Task: estimate the rev-vdW-DF2 result for a 3-layer stack of MoSe2 in AbA BcB CaC stacking (sites lettered from the bottom, anions in capitals, doped by two symmetric gates, carriers at 300 K, atoms held fixed, steps are vacuum above minus below, each extrapolated to the plane midway between the outermost atoms) (remark: the same calculation in r2SCAN+rVV10 missed its lab check).
Answer: potential step at an electron density of 3×10¹³ cm⁻² -41.6 mV

Q: What does r²SCAN+rVV10 give for an AbA CaC-stacked parallel heterobilayer of WS$_{2}$ atop MoS$_{2}$ (sites lettered from the bottom, anions in capitals, strained to a common lattice, doped by two symmetric gates, carriers at 300 K, atoms held fixed, steps are vacuum above minus below, each extrapolated to the plane midway between the outermost atoms) (remark: this method missed its lab check)?
A: The potential step at an electron density of 3×10¹³ cm⁻² is 320.6 mV.

Task: estimate the rev-vdW-DF2 result for bilayer HfSe$_{2}$ stacked AbC AcB with one layer rotated in plane by 180° (stacking listed bottom to top, anions in uppercase, symmetric dual-gate doping, electronic temperature 300 K, fixed atomic positions, step = top minus bottom vacuum potential, both extrapolated to the midplane between the outermost atoms) (remark: the same calculation in r2SCAN+rVV10 missed its lab check).
Answer: potential step at an electron density of 3×10¹³ cm⁻² 21.4 mV

Q: What does LDA give for a 0°-aligned WS$_{2}$/WS$_{2}$ bilayer (bottom layer AbA, top layer BcB) (stacking listed bottom to top, anions in uppercase, symmetric dual-gate doping, electronic temperature 300 K, fixed atomic positions, step = top minus bottom vacuum potential, both extrapolated to the midplane between the outermost atoms) (remark: the same calculation in r2SCAN+rVV10 missed its lab check)?
A: The potential step at an electron density of 3×10¹³ cm⁻² is -37.7 mV.

Q: What does LDA give for bilayer SnSe$_{2}$ stacked AbC AcB with one layer rotated in plane by 180° (stacking listed bottom to top, anions in uppercase, symmetric dual-gate doping, electronic temperature 300 K, fixed atomic positions, step = top minus bottom vacuum potential, both extrapolated to the midplane between the outermost atoms) (remark: the same calculation in r2SCAN+rVV10 missed its lab check)?
A: The potential step at an electron density of 3×10¹³ cm⁻² is 0.8 mV.

Q: What does rev-vdW-DF2 with spin-orbit coupling give for a 3-layer-thick H-MoTe$_{2}$ film stacked AbA-CaC-AbA (stacking listed bottom to top, anions in uppercase, symmetric dual-gate doping, electronic temperature 300 K, fixed atomic positions, step = top minus bottom vacuum potential, both extrapolated to the midplane between the outermost atoms) (remark: the same calculation in r2SCAN+rVV10 missed its lab check)?
A: The potential step at an electron density of 3×10¹³ cm⁻² is 0.0 mV.

Q: What does rev-vdW-DF2 with spin-orbit coupling give for the MoSSe/MoSSe bilayer (AbA BcB, bottom layer S-Mo-Se, top layer Se-Mo-S, both read upward) (stacking listed bottom to top, anions in uppercase, symmetric dual-gate doping, electronic temperature 300 K, fixed atomic positions, step = top minus bottom vacuum potential, both extrapolated to the midplane between the outermost atoms) (remark: the same calculation in r2SCAN+rVV10 missed its lab check)?
A: The potential step at an electron density of 3×10¹³ cm⁻² is -17.7 mV.

Task: estimate the r²SCAN+rVV10 result for a 4-layer stack of MoS2 in AbA BcB CaC AbA stacking (sites lettered from the bottom, anions in capitals, doped by two symmetric gates, carriers at 300 K, atoms held fixed, steps are vacuum above minus below, each extrapolated to the plane midway between the outermost atoms) (remark: this method missed its lab check).
Answer: potential step at an electron density of 3×10¹³ cm⁻² -21.2 mV

Task: estimate the rev-vdW-DF2 result for an antiparallel bilayer of PtSe2 in AbC AcB stacking (sites lettered from the bottom, anions in capitals, doped by two symmetric gates, carriers at 300 K, atoms held fixed, steps are vacuum above minus below, each extrapolated to the plane midway between the outermost atoms) (remark: the same calculation in r2SCAN+rVV10 missed its lab check).
Answer: potential step at an electron density of 3×10¹³ cm⁻² 74.1 mV

Q: What does LDA give for an AbA BcB-stacked parallel heterobilayer of MoSe$_{2}$ atop WSe$_{2}$ (sites lettered from the bottom, anions in capitals, strained to a common lattice, doped by two symmetric gates, carriers at 300 K, atoms held fixed, steps are vacuum above minus below, each extrapolated to the plane midway between the outermost atoms) (remark: the same calculation in r2SCAN+rVV10 missed its lab check)?
A: The potential step at an electron density of 3×10¹³ cm⁻² is -150.3 mV.

Q: What does rev-vdW-DF2 with spin-orbit coupling give for multilayer WSe$_{2}$ (N = 4 layers) in AbA/BcB/CaC/AbA registry (stacking listed bottom to top, anions in uppercase, symmetric dual-gate doping, electronic temperature 300 K, fixed atomic positions, step = top minus bottom vacuum potential, both extrapolated to the midplane between the outermost atoms) (remark: the same calculation in r2SCAN+rVV10 missed its lab check)?
A: The potential step at an electron density of 3×10¹³ cm⁻² is -27.7 mV.

Q: What does rev-vdW-DF2 with spin-orbit coupling give for AbBcA BaCcB-stacked bilayer In$_{2}$S$_{3}$ (α-In$_{2}$Se$_{3}$ structure) with the tetrahedral sides facing outward (stacking listed bottom to top, anions in uppercase, symmetric dual-gate doping, electronic temperature 300 K, fixed atomic positions, step = top minus bottom vacuum potential, both extrapolated to the midplane between the outermost atoms) (remark: the same calculation in r2SCAN+rVV10 missed its lab check)?
A: The potential step at an electron density of 3×10¹³ cm⁻² is 7.9 mV.